{"formula": "NbP", "sg": "I41md", "case": "free-standing 0.66 nm thick (112) film, 6 atomic layers, unlike faces with the top one Nb-terminated, with 3.4 Cl atoms/nm² adsorbed in an ordered layer on the top face, 300 K, current along [11-1]", "xc": "RPBE on rescaled r2SCAN geometries", "remark": "not checked against measurements; functionals differ widely on its moments", "ballistic conductance normalised to width [G₀/nm]": 2.19, "ballistic electrical conductance divided by cross-section area [×10¹⁵ S/m²]": 0.258, "specific ballistic conductance (G/A) divided by its bulk value": 6.99, "bulk-normalized conductivity (CRTA, same τ as bulk)": 3.73, "percentage of ballistic conductance carried by majority-spin electrons [%]": 61, "ballistic conductance relative to the clean film along the same crystal direction": 0.651}
{"formula": "HfZrO4", "sg": "Pc", "case": "Al on Zr's site next to C on O's site, polar orthorhombic phase, Hf and Zr in alternate (001) planes, charge 0, spin 1/2, on the O site with 1 Hf and 2 Zr at a mean 2.11 Å, about C1 symmetry, nucleus: O with 1 C at 1.48 Å, 1 Zr at 2.11 Å and 2 Hf at 2.21 to 2.84 Å, 1.48 Å from the atom with the most spin", "xc": "HSE", "l = 1 component of the spin population in the atom's PAW sphere [electrons]": 0.037}
{"formula": "the reaction 5 Ti(CH3CH(CH3)O)4(g) + 3 SiH3N(CH3)2(g) → Ti5Si3(s) + 20 CH3C(CH3)O(g) + 3 CH3NCH2(g) + 16 H2(g)", "xc": "r2SCAN+rVV10//rev-vdW-DF2", "remark": "this method missed its lab check, putting depositions too far uphill", "electronic reaction energy ΔEr [eV]": 36.97, "free energy of reaction, ΔGr, at 200 °C and a partial pressure of 1 bar for each gas [eV]": 10.58, "free energy of reaction, ΔGr, at 300 °C and a partial pressure of 1 bar for each gas [eV]": 5.96, "free energy of reaction, ΔGr, at 400 °C and a partial pressure of 1 bar for each gas [eV]": 1.33}
{"formula": "AlN(10-10), with one OH on each top Al and one H on each top N", "case": "etch step *Al + *OH + HF(g) + HF(g) → *Al-F + HF(g) + H2O(g) (HF turning OH into H2O, with a second HF as the proton's relay), 0.93 nm² cell", "xc": "transition-state theory on HSE06-D3(BJ)//r2SCAN+rVV10", "remark": "not checked against measurements; the products lie above the transition state; the surface is metastable, as it has a lower form", "base-10 logarithm of the first-order rate constant in s⁻¹ for reaction of the adsorbed reactant at 25 °C": 4.3, "base-10 logarithm of the first-order rate constant in s⁻¹ for reaction of the adsorbed reactant at 250 °C": 7.6, "base-10 logarithm of the first-order rate constant in s⁻¹ for reaction of the adsorbed reactant at 600 °C": 9.3}
{"formula": "3C-SiC", "sg": "F-43m", "case": "Ga on Si's site, 3C polytype, charge 0, spin 1/2, about C3v symmetry, nucleus: C with 4 Si at 1.89 to 1.90 Å, 2.97 Å from the atom with the most spin, mean of 3 alike", "xc": "r2SCAN on HSE06 geometries", "spin-up minus spin-down electron count in the atom's Voronoi cell [electrons]": 0.048}
{"formula": "RhSi", "sg": "Pnma", "case": "He migration by the interstitial mechanism, on the way He takes a site of Si and pushes that atom out", "xc": "PBEsol on rescaled r2SCAN geometries", "remark": "not checked against measurements", "classical migration barrier in the [010] direction (no zero-point correction) [eV]": 1.02, "energy barrier for [010] diffusion with zero-point vibrational energy from r2SCAN [eV]": 0.97}
{"formula": "NbSi2", "sg": "P6222", "case": "Pt migration by the interstitial mechanism", "xc": "r²SCAN", "remark": "not checked against measurements", "migration barrier Em (∥ [100]) [eV]": 1.69, "barrier to long-range 3D migration [eV]": 2.02, "formation energy of the highest transition state for Pt migration, referenced to bulk Pt [eV]": 3.84}
{"formula": "gaseous AlCl2(OH)", "case": "name: dichloro(hydroxo)aluminium", "xc": "binary-encounter-Bethe (BEB) theory on G0W0 levels//ωB97X-D3(BJ)", "remark": "not checked against measurements", "⟨σ_ion v⟩ for Maxwellian electrons at kT_e = 2 eV [m³/s]": 1.4e-16, "⟨σ_ion v⟩ for Maxwellian electrons at kT_e = 3 eV [m³/s]": 1.6e-15, "⟨σ_ion v⟩ for Maxwellian electrons at kT_e = 5 eV [m³/s]": 1.2e-14, "⟨σ_ion v⟩ for Maxwellian electrons at kT_e = 10 eV [m³/s]": 7.2e-14}
{"formula": "reconstructed clean C54-TiSi2(001) after adsorption of 11.5 Br per nm²", "case": "removal of one surface atom as TiBr3(g), periodic surface cell, 1.57 nm² in area", "xc": "r2SCAN+rVV10", "remark": "not checked against measurements; a rebuilt layer, which a real surface needn't reach; an upper bound", "minimum removal energy over the sites sampled, any ligands coming from the surface [eV]": 1.85}
{"formula": "NH2O⁻-induced splitting of Si(OH)3-GeH3 (SiGe model cluster) at its Si–Ge bond under aqueous conditions", "case": "3 added explicit waters, c(etchant) = 1 mol/L, along the associative path", "xc": "ωB97M-V/C-PCM//B3LYP-D4", "remark": "this method missed its lab check", "G_rel of the product complex (25 °C, reference: infinitely separated reactants) [kJ mol⁻¹]": -106.2}
{"formula": "initially bare Al(100), then modified (added F: 12.6 per nm²)", "case": "recoil ejection of F from the surface, kick along the outward normal to the F atom, which has 2 F-Al bonds to the surface and is outermost, 1.27 nm² cell at 0 K, one trajectory after a recoil of 9.717 eV", "xc": "r2SCAN molecular dynamics", "remark": "the fragment may still share charge with the slab where its flight was stopped", "kinetic energy of F along the surface normal at t = 5.56 fs [eV]": 8.28, "kinetic energy of F along the surface normal at t = 11.84 fs [eV]": 6.03, "kinetic energy of F along the surface normal at t = 17.94 fs [eV]": 4.51, "kinetic energy of F along the surface normal at t = 26.51 fs [eV]": 3.22, "kinetic energy of F along the surface normal at t = 36.59 fs [eV]": 2.39, "kinetic energy of F along the surface normal at t = 46.11 fs [eV]": 1.98}
{"formula": "monoclinic ZrO2", "case": "Sr_Zr-V_O associate, charge -1, spin 1/2, on the O site with 3 Zr at a mean 2.09 Å, about C1 symmetry, nucleus: Zr with 6 O at 2.00 to 2.28 Å, 3.59 Å from the atom with the most spin", "xc": "DD-PBE0 on HSE06 geometries", "remark": "not checked against measurements; the sign means little, as η is near 1", "⁹¹Zr quadrupole coupling constant CQ [MHz]": -48.3}
{"formula": "reaction Ni(CH2CHCH2)(Cp)* → Ni(CH2CCH2)(Cp)* + H* on Ni-terminated δ-Ni2Si(100) (axes b < a < c) precovered with 2.9 N(CH3)2 per nm²", "case": "slab area 1.05 × 10⁻¹⁴ cm² per cell", "xc": "rev-vdW-DF2", "remark": "this method missed its lab check on clean surfaces' barriers; the layer rearranges into a higher form than its reference, and a lower one may exist; an adsorbate's ring lies on the surface, and has nearly left its metal", "barrier height from the adsorbed reactant to the transition state [eV]": 1.10}
{"formula": "a shorted capacitor of polar (Pca21) Hf0.5Zr0.5O2 (111) between Rh(111) electrodes", "case": "6 cation planes thick, ordered alloy, fcc Rh strained to fit the film, abrupt single-domain model, polarization counted from cubic fluorite, with 1/2 O removed and 1/2 N added for each outermost cation at its top interface, polarized toward the top interface, at the interface that the polarization points toward", "xc": "r2SCAN+rVV10", "remark": "not checked against measurements", "interface distance d from the film's terminal cations to the electrode's first atomic layer [Å]": 2.54, "interface-plane rumpling on the electrode side [Å]": 0.14, "net Bader charge on the half of the electrode adjacent to the interface [e/nm²]": -0.25, "avg. Bader charge, outermost film N [e]": -1.25, "avg. Bader charge, outermost film O [e]": -1.28, "height of the film's outermost N atom relative to its last cation plane [Å]": 1.26}
{"formula": "CH3CH(CH3)OH* → CH3CH(CH3)O* + H* on Mo(110) already carrying 5.3 × 10¹⁴ Br adatoms/cm²", "case": "slab area 1.12 × 10⁻¹⁴ cm² per cell", "xc": "harmonic transition-state theory on optB88-vdW//rev-vdW-DF2", "remark": "the same calculation in rev-vdW-DF2 missed its lab check on clean surfaces' barriers; the layer rearranges into a higher form than its reference, and a lower one may exist; may be too fast, as any rise to the separated fragments isn't counted", "log10(k1/s⁻¹), forward step, T = 200 °C": 9.6, "log10(k1/s⁻¹), forward step, T = 300 °C": 10.3, "log10(k1/s⁻¹), forward step, T = 400 °C": 10.8}
{"formula": "a bilayer of SnSSe (Se-Sn-S from the bottom) on ZrSe2 in AbC BaC stacking", "case": "sites lettered from the bottom, anions in capitals, strained to a common lattice", "xc": "rev-vdW-DF2", "remark": "not checked against measurements", "valence-band maximum (VBM) vs. vacuum above the slab [eV]": -6.118, "E_CBM w.r.t. the vacuum above the top surface [eV]": -5.815}
{"formula": "an adlayer of acac on Al/Cu-terminated η2-CuAl(001) (axes b < c < a)", "case": "1.48 nm² cell, acac: acetylacetonate", "xc": "rev-vdW-DF2", "remark": "not checked against measurements; may be far too high, as forms that rebuild the surface were set aside", "adsorbate formation energy, averaged over all adsorbates at 4.7/nm², with respect to CH4(g), H2O(g) and H2(g) [eV]": 4.13}
{"formula": "iron cluster (n = 5) on a monolayer WS2 support", "case": "non-reacted adsorption configuration", "xc": "r2SCAN+rVV10", "remark": "this method missed its lab check; the flat form isn't level", "E_upright/heaped − E_flat [eV]": -0.92}
{"formula": "monoclinic HfO2", "sg": "P2_1/c", "case": "Y_Hf-H_i associate, M_tot = 1 μ_B at q = -1, M_tot = 0 μ_B at q = -2, metastable state at q = -1", "xc": "HSE", "remark": "one charge is never the lowest (negative U); the pair isn't bound at some charges; the host also self-traps holes; from an extrapolated curve; such barriers missed their lab check, and real ones can be far lower", "Eb,p (classical, CC diagram, q = -2 before capture) [eV]": 0.40}
{"formula": "θ-Al2O3", "sg": "C2/m", "case": "N_O-Si_Al associate, ground-state structure at each charge state q", "xc": "HSE", "remark": "not checked against measurements", "V_rel (q = +1, EF = VBM) [Å3]": 0.4, "V_rel (q = +1, EF = CBM) [Å3]": 7.7}
{"formula": "Cu", "sg": "Fm-3m", "case": "atomic Br_ads on the (111) face, (332) vicinal, no reconstruction, step B (close-packed, triangular microfacet), 11.7 Å terraces, 1 Br/7.6 Å of step", "xc": "RPBE on rescaled PBEsol geometries", "remark": "the same calculation in r2SCAN+rVV10 missed its lab check", "step-edge binding energy Eb (most favourable terrace site to most favourable step site, positive for attraction to the step) [eV]": 0.30, "ΔE_step per unit step length (Br, terrace → step) [meV/Å]": -39, "dilute-limit Boltzmann estimate of log10(best step site occupancy/best terrace site occupancy) at 25 °C": 5.1, "dilute-limit Boltzmann estimate of log10(best step site occupancy/best terrace site occupancy) at 200 °C": 3.2, "dilute-limit Boltzmann estimate of log10(best step site occupancy/best terrace site occupancy) at 400 °C": 2.3}
{"formula": "HBr adsorbed on bare Ru(10-10)", "case": "coverage 1.09 per nm², reacted: split into Br (on Ru) and H (on Ru), 1 Br-H bond opened", "xc": "r2SCAN+rVV10", "remark": "this method missed its lab check; other products may be lower", "ΔE_ads, reactive, from the gas phase (exothermic < 0) [eV]": -2.88}
{"formula": "lone yttrium adatom on suspended monolayer 1H-MoSe2 with one oxygen dopant replacing an Se atom of the upper face", "case": "binding site reached from above the sheet", "xc": "r2SCAN+rVV10", "net atomic charge of Y from Bader analysis [e]": 1.67, "site-projected moment of Y (Hirshfeld scheme) [Bohr magnetons]": 0.49, "net spin magnetization [Bohr magnetons]": 3, "r_min(Y–O) [Å]": 2.03, "r_min(Y–Se) [Å]": 2.81, "r_min(Y–Mo) [Å]": 3.19}
{"formula": "gaseous Hf(iPr)Cl3", "case": "name: trichloro(isopropyl)hafnium", "xc": "G0W0@ωB97X-D3(BJ)//ωB97X-D3(BJ)", "remark": "not checked against measurements", "binding energy of occupied level 1 counted down from the HOMO, degenerate levels counted once [eV]": 9.6, "binding energy of occupied level 2 counted down from the HOMO, degenerate levels counted once [eV]": 11.9, "binding energy of occupied level 3 counted down from the HOMO, degenerate levels counted once [eV]": 12.2, "binding energy of occupied level 4 counted down from the HOMO, degenerate levels counted once [eV]": 12.5, "binding energy of occupied level 5 counted down from the HOMO, degenerate levels counted once [eV]": 12.5, "binding energy of occupied level 6 counted down from the HOMO, degenerate levels counted once [eV]": 12.7}